{"formula": "Gd2Mo4O15", "sg": "P-1", "xc": "r2SCAN+U", "bulk modulus [GPa]": 63}